DFT results

crystal & space group & system & method & remark & result \\
\hline
orthorhombic Cu2SiS2Se(010) surface & Imm2 & slab thickness = 22.0 Å & DFT (PBEsol) & - & VBM depth below vacuum 4.6 eV \\
monoclinic Ga3In2P3S3 & Pm & neutral missing phosphorus atom (next to 4 Ga), calculated in a cell of 33 atoms & r²SCAN+D4 & doubtful & total spin moment m_s of the cell 0.333 μ_B; largest on-site spin moment 0.085 μ_B \\
tetragonal Ru2NpSi2(100) surface & I4/mmm & slab thickness = 4.1 Å & SevenNet-0 (machine-learned potential) & - & surface formation energy 1.3 J/m2 \\
cubic CuCo7 & Fm-3m & neutral missing cobalt atom (next to 12 Co), 32-site supercell, μ_Cu at the Cu-rich limit & PET-OMat-S (machine-learned potential) & - & defect formation energy 2.0 eV \\
monoclinic CdMgSn2Pb2Se6 & C2 & - & DFT (PBEsol) & - & formation energy referenced to the Imm2 phases of PbSnCdSe3 and PbSnMgSe3 0.118 meV/atom \\
tetragonal Zn4TaZr5 & P4/mmm & neutral missing zirconium atom (site 1 of 3), 40-atom cell, μ_i = μ_i(pure element) & DFT (PBEsol) & - & defect formation energy 2.3 eV \\
monoclinic InHf2Te4 & P2/m & - & r2SCAN meta-GGA & - & a-axis length 6.943 Å; b lattice parameter 4.019 Å; c lattice constant 8.567 Å \\
tetragonal ZnAgAu2Sc2Mg2 & P-4m2 & neutral missing gold atom (site 2 of 2), calculated in a cell of 32 atoms & r2SCAN meta-GGA & - & DOS near E_F (about ±0.4 eV) 0.527 states/eV per atom \\